Simulation summary

The reaction Si(SiH3)4(g) → Si(SiH3)3* + SiH3* (dissociative adsorption) at neighbouring atoms of two dimers in one row (bare Si and bare Si) on otherwise H-passivated Si(001)-2×1 surface (2.36 nm² surface cell) was studied in HSE06-D3(BJ)//r2SCAN+rVV10 (remark: r2SCAN+rVV10 missed its lab check on barriers; a lower path may exist), where its activation barrier (from the adsorbed state) equals 0.52 eV, its transition-state energy (relative to the separated reactants) equals -0.42 eV, its reverse barrier equals 2.83 eV and its overall barrier (largest rise from any state to a later one) equals 0.52 eV.
an extra Br atom in amorphous WN (mean over cells, without zero-point energy) was studied in PBEsol on rescaled r2SCAN geometries (remark: not checked against measurements; a site's energy may be too low, if the glass itself settled; a most stable site has a host atom moved to another place, and a lower one may have been missed; the glass itself settled at a site, which makes this unsure; a learned potential made the glass), where its solution energy at the most stable site (per atom, from Br2 gas) equals 0.23 eV.